Simulation summary

Q: What does SevenNet-0 (machine-learned potential) give for CaSr2BaO4 (P4/mmm, No. 123) (remark: doubtful: the cell and its end members may not have kept one structure)?
A: The ΔE_mix vs. Pm-3m BaSr3O4 and Pm-3m BaCa3O4 is 12.54 meV per atom.

Q: What does AM05 give for Ca2SrBaO4 (P4/mmm, No. 123) (remark: doubtful: it includes the strain energy of another functional's geometry)?
A: The ΔE_mix vs. Pm-3m BaSr3O4 and Pm-3m BaCa3O4 is 15.55 meV per atom.